Simulation summary

crystal	space group	theory	formation enthalpy [eV per atom]
BaLa4Ag5	P4/mmm	DFT (r2SCAN)	-0.25